Calculated properties

Li$_{2}$Ba$_{2}$AsBi (Amm2) | PET-OMAD-S (machine-learned potential) | bulk modulus: 31 GPa